Calculated properties

| Formula | System | Theory | Remark | Energy to release H to an interstitial site 4.9 Å into amorphous In2O3, Fermi level at the VBM of amorphous In2O3 [eV] | Eb (positive if bound) vs. interstitial H 4.9 Å into amorphous In2O3, EF at mid-gap of amorphous In2O3 [eV] | Eb (positive if bound) vs. interstitial H 4.9 Å into amorphous In2O3, EF at the conduction band minimum of amorphous In2O3 [eV] |
|---|---|---|---|---|---|---|
| Sn substituting for In, with H added, near the a-HfO2/a-In2O3 interface | 0.3 angstroms inside the In2O3 (amorphous) from interface 1 | DFT-r2SCAN | one site in one model; its depth differs with its charge; not checked against measurements | -0.55 | -0.55 | -0.55 |